Simulation summary

Compound, Symmetry, Case, Theory, Remark, Result
HfPtS4, "P2/m, no. 10", biaxially strained by +0.8% in the (001) plane, DFT-PBEsol, doubtful: it includes the strain energy of another functional's geometry, energy relative to the unstrained cell 0.198 meV/atom
HfZrTiSe6, -, "two-dimensional (2D) nanosheet, biaxial strain ε∥ = +0.75%", DFT-PBEsol, -, "energy relative to the unstrained cell 0.780 meV/atom; mean in-plane stress, positive in tension 0.603 N/m"
Bi2Te2Se, -, "sheet, -0.75% biaxial strain in its plane", PET-MAD-S 1.6 (machine-learned potential), -, "energy relative to the unstrained cell 0.769 meV/atom; mean in-plane stress, positive in tension -0.521 N/m"
Sr3Ru2O5Br2, I4/mmm, -1.5% biaxial strain in the (001) plane, PET-OMAD-S (machine-learned potential), -, "energy relative to the unstrained cell 1.834 meV/atom; mean in-plane stress, positive in tension -1.212 GPa"
lanthanum dititanate pyrochlore, -, "+1.5% uniaxial deformation along [110], cell otherwise fixed", DFT-PBEsol, -, "energy relative to the unstrained cell 2.644 meV/atom; uniaxial stress, positive in tension 4.493 GPa"
ordered Sn0.25Si0.25Ge0.5, "Pmm2, no. 25", "(010) biaxial strain, ε∥ = -3%, ε⊥ = 0", PET-OMAD-S (machine-learned potential), -, "energy relative to the unstrained cell 21.71 meV/atom; mean in-plane stress, positive in tension -4.941 GPa"
GeSi2O6, C222, "+1% uniaxial strain along [001], other dimensions held", rigid-ion Morse (force field), -, "energy relative to the unstrained cell 0.827 meV/atom; uniaxial stress, positive in tension 1.779 GPa"
PdNiGe2, "Pmn21, no. 31", biaxially strained by +2.25% in the (001) plane, SevenNet-l3i5 (machine-learned potential), -, "energy relative to the unstrained cell 5.353 meV/atom; mean in-plane stress, positive in tension 2.513 GPa"
carbon (C), -, "two-dimensional (2D) nanosheet, biaxial strain ε∥ = +1%", hybrid DFT (HSE06), doubtful: it includes the strain energy of another functional's geometry, energy relative to the unstrained cell 9.339 meV/atom
ordered Hf0.5Zr0.5Ni3, "P-6m2, no. 187", biaxially strained by -0.5% in the (10-10) plane, PET-OMat-S (machine-learned potential), -, "energy relative to the unstrained cell 0.594 meV/atom; mean in-plane stress, positive in tension -1.513 GPa"
gallium(II) sulfide (GaS), "R-3m, no. 166", "-3% uniaxial deformation along [1-100], cell otherwise fixed", PET-MAD-S 1.6+D3(BJ) (machine-learned potential), -, "energy relative to the unstrained cell 7.639 meV/atom; uniaxial stress, positive in tension -3.898 GPa"
Zr2Br5Cl3, P1, "+2.4% biaxial strain in the (010) plane, other dimensions held", PBE+D3(BJ), -, "energy relative to the unstrained cell 2.852 meV/atom; mean in-plane stress, positive in tension 0.663 GPa"